monoclinic Bi5In2Ni3 (space group P2_1/m) was studied in r2SCAN+rVV10, where its ρ_calc equals 9.99 g/cc, its E_hull (compound itself excluded from the hull) equals 72 meV/atom, its crystal binding energy relative to isolated atoms equals 3.29 eV atom⁻¹ and its electronic density of states at the Fermi level N(EF) equals 0.45 per eV per atom.
Within DFT (r2SCAN), orthorhombic B2Ti3 (space group Pmn2_1) is found to have a calculated VBM–CBM gap of 0.00 eV.
orthorhombic Ca4Cu3O9Ti (space group Ima2) was studied in r2SCAN+U, where its maximum local magnetic moment equals 0.57 Bohr magnetons, its μ0M equals 0.00 T and its magnetic energy difference ΔE = E_other − EFM (lowest-energy other order) equals -161 meV per magnetic atom.
monoclinic GeIn2PtS5 (space group C2/m) was studied in r2SCAN+rVV10, where its ρ_calc equals 5.80 g/cc, its E_hull (compound itself excluded from the hull) equals 109 meV/atom and its crystal binding energy relative to isolated atoms equals 4.00 eV atom⁻¹.
tetragonal AgMoRbS4 (space group I-4) was studied in hybrid DFT (HSE06), where its calculated VBM–CBM gap equals 2.11 eV.
Within DFT (r2SCAN), monoclinic LiSbSe2 (space group Cm) is found to have a ρ_calc of 4.87 g/cc, an E_hull (compound itself excluded from the hull) of 8 meV/atom and a crystal binding energy relative to isolated atoms of 3.00 eV atom⁻¹.
Within r2SCAN+rVV10, orthorhombic PbSc2Se4 (space group Pnma) is found to have a cell volume per atom of 24.4 A^3/atom.
Within r2SCAN+D4, a (0001)-oriented 1T-titanium diselenide surface is found to have an E_surf of 0.15 J m-2.
ScTaGe (space group I4/mmm) was studied in DFT (r2SCAN), where its formation enthalpy equals -0.64 eV atom⁻¹.
Within hybrid DFT (HSE06), tetragonal CsGaO2 (space group I-42d) is found to have a calculated VBM–CBM gap of 5.05 eV.
Within r2SCAN+rVV10, triclinic BiF7Ru (space group P1) is found to have a formation enthalpy of -2.23 eV atom⁻¹.
Within r2SCAN+rVV10, monoclinic boron bismuthide (space group P2_1/m) is found to have a calculated VBM–CBM gap of 0.00 eV.
Within DFT (r2SCAN), orthorhombic Al2FeMg (space group Cmcm) is found to have a maximum local magnetic moment of 1.99 Bohr magnetons, a μ0M of 0.00 T, a magnitude of the spin polarization at the Fermi level of 0.00 % and a magnetic energy difference ΔE = E_other − EFM (lowest-energy other order) of -93 meV per magnetic atom.
triclinic Fe2NiO6Si (space group P-1) was studied in r2SCAN+U, where its formation enthalpy equals -2.00 eV atom⁻¹.
Within r2SCAN+rVV10, TiWS4 (space group Cm) is found to have a cell volume per atom of 18.4 A^3/atom.
Within rev-vdW-DF2, orthorhombic PoSeTe (space group Cmc2_1) is found to have a cell volume per atom of 36.1 A^3/atom.
NaCaGd2Y3O5Br2Cl4 (space group Cm) was studied in hybrid DFT (HSE06), where its magnetization M equals 0.00 μ_B/atom.
a (10-17)-oriented ζ-C3Ta4 surface (space group R-3m) was studied in RPBE, where its adsorption energy of atomic oxygen at the GGA-RPBE level equals -2.47 eV.
Within HSE06 with spin-orbit coupling, trigonal AsBi2LiTe2 (space group P-3m1) is found to have a HSE06+SOC band gap of 0.00 eV and a signed inversion gap at the HSE06 level (positive if normal, negative if inverted) of -0.38 eV.
orthorhombic iron monoboride (space group Cmcm) (double counting: fixed, kelvin: 600) was studied in r2SCAN+DMFT at 600 K with a fixed double counting, paramagnetic, where its energy gap from paramagnetic DMFT equals 0.0 eV. When FeB (Pnma) is measured, the band gap is 0 eV (a metal, no gap).
monoclinic Br3HMn4Te2 (space group P2_1) was studied in hybrid DFT (HSE06), where its HSE06 mean altermagnetic band splitting equals 0.406 eV.
orthorhombic Ag2O3Sr2 (space group Fdd2) was studied in hybrid DFT (HSE06), where its cell volume per atom equals 17.6 A^3/atom.
Within r2SCAN+rVV10, hexagonal SbSiTe4 (space group P6_3/mmc) is found to have a magnetization M of 0.00 μ_B/atom.
Within r2SCAN+rVV10, monoclinic SSnZn (space group P2_1) is found to have a ρ_calc of 4.82 g/cc, an E_hull (compound itself excluded from the hull) of 63 meV/atom and a crystal binding energy relative to isolated atoms of 3.33 eV atom⁻¹.
orthorhombic Mg2O4Pb (space group Pmma) (light: lamp, lifetime: 1, gap: G0W0, bands: semilocal) was studied in AMSET (on r2SCAN's bands), where its electron mobility in the cell equals 179.0 cm2/V·s and its hole mobility in the cell equals 2.3 cm2/V·s.
Within DFT (r2SCAN), a (001)-oriented tetragonal AlCCoMn2 surface (space group P4/mmm) is found to have an E_surf of 1.79 J m-2.
Within r2SCAN+U, orthorhombic AlCoMnO4 (space group Imma) is found to have a bulk elastic modulus of 188 GPa.
Within r2SCAN+U, monoclinic Cu2Ni2O5 (space group P2/m) is found to have a ρ_calc of 6.28 g/cc and an electronic density of states at the Fermi level N(EF) of 0.134 per eV per atom.
Within isotropic Eliashberg theory in PBEsol, rhombohedral BeMn3Nb2 (space group R-3m) is found to have an isotropic Migdal–Eliashberg critical temperature of 4.2 K.
cubic Bi4Ca4Sn (space group Fd-3m) was studied in DFT (r2SCAN), where its formation enthalpy equals -0.66 eV atom⁻¹.
Y5N4 (space group I4/mmm) was studied in DFT (r2SCAN), where its formation enthalpy equals -1.70 eV atom⁻¹.
Within r2SCAN+rVV10, triclinic La2RhSe6Zn (space group P1) is found to have a cell volume per atom of 23.6 A^3/atom.